Q: What does RPBE give for a single Ti adatom at a type-A step edge (square microfacet) of Mg(0001) (remark: the same calculation in r2SCAN+rVV10 missed its lab check on barriers; the adatom is metastable, as it's lower once it enters or rearranges the surface)?
A: The hopping barrier on the upper terrace is 0.066 eV, the hopping barrier along the step's foot is 0.310 eV, the barrier for descending the step by a hop, from its upper edge is 0.538 eV, the Ehrlich-Schwoebel barrier by a hop (descent saddle less terrace saddle) is 0.363 eV, the barrier for descending the step by exchange, from its upper edge is 0.000 eV and the Ehrlich-Schwoebel barrier by exchange (descent saddle less terrace saddle) is -0.175 eV.

Q: What does r2SCAN+rVV10 give for a single Al adatom at an A-type step on Al(111) with 50% Mg in the edge row, at every other site (remark: this method missed its lab check on barriers; the adatom is metastable, as it's lower once it enters or rearranges the surface; the added element's arrangement is assumed)?
A: The hopping barrier on the upper terrace is 0.091 eV, the hopping barrier along the step's foot is 0.332 eV, the barrier for descending the step by a hop, from its upper edge is 0.772 eV, the Ehrlich-Schwoebel barrier by a hop (descent saddle less terrace saddle) is 0.630 eV, the barrier for descending the step by exchange, from its upper edge is 0.103 eV and the Ehrlich-Schwoebel barrier by exchange (descent saddle less terrace saddle) is -0.039 eV.

Q: What does DFT (PBEsol) give for a single Sb adatom at a type-A step edge (square microfacet) of Ag(111) (remark: the same calculation in r2SCAN+rVV10 missed its lab check on barriers)?
A: The hopping barrier on the upper terrace is 0.082 eV, the hopping barrier along the step's foot is 0.432 eV, the barrier for descending the step by a hop, from its upper edge is 0.673 eV, the Ehrlich-Schwoebel barrier by a hop (descent saddle less terrace saddle) is 0.496 eV, the barrier for descending the step by exchange, from its upper edge is 0.079 eV and the Ehrlich-Schwoebel barrier by exchange (descent saddle less terrace saddle) is -0.098 eV.

Q: What does RPBE give for an isolated Bi atom adsorbed at the B-type ledge of Pd(111) (triangular microfacet geometry) (remark: the same calculation in r2SCAN+rVV10 missed its lab check on barriers; the slab's magnetism may be an artefact)?
A: The hopping barrier on the upper terrace is 0.102 eV, the hopping barrier along the step's foot is 0.484 eV, the barrier for descending the step by a hop, from its upper edge is 0.775 eV, the Ehrlich-Schwoebel barrier by a hop (descent saddle less terrace saddle) is 0.710 eV, the barrier for descending the step by exchange, from its upper edge is 0.146 eV and the Ehrlich-Schwoebel barrier by exchange (descent saddle less terrace saddle) is 0.082 eV.